DFT results

| compound | case | functional | remark | result |
|---|---|---|---|---|
| antiparallel bilayer of GaSe-type InS on SnSe2 midway between AbC AccA and AbC BaaB stacking | bottom-up stacking notation, uppercase anions, strained into a commensurate 1×1 cell | rev-vdW-DF2 | not checked against measurements; sensitive to the choice of valence shells | energy relative to AbC AccA stacking 18.40 meV per unit cell; vertical distance between the nearest atomic planes of adjacent layers 3.125 Å |
| a bilayer of GaSe-type Ga2SSe (S-Ga-Ga-Se from the bottom) on SnS2 midway between AbC AccA and AbC BaaB stacking | sites lettered from the bottom, anions in capitals, strained to a common lattice | optB86b-vdW | not checked against measurements; sensitive to the choice of valence shells | energy relative to AbC AccA stacking 16.35 meV per unit cell; vertical distance between the nearest atomic planes of adjacent layers 3.166 Å |
| bilayer of GaSe-type GaInS2 (S-Ga-In-S from the bottom) on SnSe2 with its upper layer shifted 5/6 of the cell's long diagonal from AbC CbbC stacking | stacking letters from the bottom up, uppercase anions and lowercase cations, common strained lattice, AbC AccA at a shift of 1/3 | r2SCAN+rVV10 | not checked against measurements | energy relative to AbC AccA stacking 45.63 meV per unit cell; vertical distance between the nearest atomic planes of adjacent layers 3.549 Å; electrostatic potential offset between vacuum plateaus (top minus bottom) -309.1 mV |